Simulation summary

PBEsol gives Ga diffusion in the fcc Al matrix, away from grain boundaries (remark: the same calculation in r2SCAN missed its lab check) a vacancy-mediated migration barrier of substitutional Ga on Al sites, as an Ga–vacancy pair of 0.63 eV.